DFT-LDA predicts that trigonal BAl5N5P in P3m1, trigonal (+2.4% uniaxial strain along [0001]) has an orientationally averaged effective hole mass (harmonic average) of 0.393 m0, a strain-induced change in total energy of 6.391 meV/atom and an applied uniaxial stress (σ > 0 for tension) of 8.529 GPa. PET-OMat-S (machine-learned potential) gives monoclinic Cd3ZnSSe3 in Pm, monoclinic a formation energy from the elements of -0.64 eV/atom. DFT-LDA predicts that cubic Ir2FeSn in Fm-3m, cubic has a D(E) averaged from about 0.2 eV below to about 0.2 eV above EF of 1.460 states/eV per atom, a Fermi-surface average of vF of 1.726 10⁵ m/s, a spin polarisation in the vicinity of the Fermi level of -72.75 % and a largest atomic spin magnetic moment of 2.760 μ_B. PBE+U gives hexagonal Ca2EuAl3Si3 in P63/mmc, hexagonal a formation energy from the elements of -0.41 eV/atom. GGA-PBE predicts that trigonal GeSi5C6 in P3m1, trigonal has a conduction-band effective mass of 0.46 m0. revPBE predicts that Sn2SiGeSe8 in P-1 has a D(E) averaged from about 0.4 eV below to about 0.4 eV above EF of 0.239 states/eV per atom. PBE+D3(BJ) gives InGaS2 in P-6m2 a formation energy from the elements of -0.63 eV/atom. HSE03 gives orthorhombic barium titanate in Amm2, orthorhombic (+1% biaxial strain in the (001) plane, other dimensions held) a calculated direct gap Eg,dir of 4.123 eV. In experiments on unstrained BaTiO3 (tetragonal, P4mm), the smallest direct gap is 3.13 eV (single crystal, 298 K, from k^2 extrapolation, optical absorption edge). PET-MAD-S 1.6 (machine-learned potential) gives orthorhombic Al4PAs3 in Amm2, orthorhombic a formation energy from the elements of -0.64 eV/atom. GGA-PBEsol gives Sc2O3 in R3m (+2.4% uniaxial strain along [11-20]) (remark: doubtful) a conduction-band effective mass of 0.88 m0. GGA-PBE predicts that monoclinic Ni4SiGe3 in Pm, monoclinic (at 6 GPa) has a volume of 13.0 Å³ per atom. r2SCAN meta-GGA gives gamma-InSe in R3m (remark: doubtful: it includes the strain energy of another functional's geometry) an energy per atom referenced to the P63/mmc structure of 1.20 meV/atom. GGA-PBEsol gives trigonal AsAlNSb in P3m1, trigonal (on the lattice of InAlNSb) a lowest zone-center optical phonon frequency (negative if imaginary) of 66.21 cm^-1. rev-vdW-DF2 gives monoclinic In2TeSe in Cm, monoclinic (+3.38% shear strain between [001] and [010]) a strain-induced change in total energy of 2.202 meV/atom and a shearing stress of 0.631 GPa. GGA-PBE predicts that trigonal HfWN2 in P-3m1, trigonal has a formation energy from the elements of -0.73 eV/atom. r2SCAN meta-GGA gives orthorhombic HfZr2TiN4 in Pmm2, orthorhombic (+2% uniaxial strain along [100]) a volume of 11.5 Å³ per atom.